Simulation summary

tetragonal (P42/nmc) Hf0.5Zr0.5O2 co-doped with 12.5 at.% La and 6.25 at.% W (cation basis), zero pressure, one Hf13Zr13La4W2O64 SQS / DFT (LDA) (remark: not checked against measurements; the tetragonal cell is distorted, and is tetragonal only on average) / tr(ε∞)/3: 5.38
polar orthorhombic (Pca21) HfO2 with Te on 12.5% of the cation sites, stress-free, one quasi-random Hf28Te4O64 cell / DFT-HSE06 (remark: not checked against measurements) / tr(ε∞)/3: 4.65
P21/c monoclinic phase of ZrO2 with Sr dopants at 3.12% of cation sites and charge-neutralizing O vacancies at 1.56% of sites, zero pressure, one Zr31SrO63 SQS / DFT-PBEsol (remark: not checked against measurements) / tr(ε∞)/3: 5.23
P42/nmc Hf0.25Zr0.75O2 containing 4.69% uncompensated V_O per O site, zero pressure, one Zr24Hf8O61 SQS / DFT (LDA) (remark: not checked against measurements) / tr(ε∞)/3: 6.63
tetragonal (P42/nmc) Hf0.5Zr0.5O2:In with In at a cation-site fraction of 12.5% and compensating V_O at an O-site fraction of 3.12%, zero pressure, one Hf14Zr14In4O62 SQS / DFT (LDA) (remark: not checked against measurements; the cell is held, and may deform if free) / tr(ε∞)/3: 5.33
tetragonal (P42/nmc) HfO2:Tb with Tb at a cation-site fraction of 12.5% and compensating V_O at an O-site fraction of 3.12%, zero pressure, one Hf28Tb4O62 SQS / DFT-r2SCAN (remark: not checked against measurements; the tetragonal cell is distorted, and is tetragonal only on average; the cell is held, and may deform if free) / tr(ε∞)/3: 4.63
lanthanum and gadolinium co-doped monoclinic ZrO2 (P21/c) on 6.25% and 6.25% of cation sites respectively, with 3.12% of O sites vacant for charge compensation, zero pressure, one Zr28La2Gd2O62 SQS / DFT-HSE06 (remark: not checked against measurements) / tr(ε∞)/3: 4.41
tetragonal (P42/nmc) ZrO2:Be with Be at a cation-site fraction of 9.38% and compensating V_O at an O-site fraction of 4.69%, zero pressure, one Zr29Be3O61 SQS / DFT (LDA) (remark: not checked against measurements; the tetragonal cell is distorted, and is tetragonal only on average) / tr(ε∞)/3: 5.21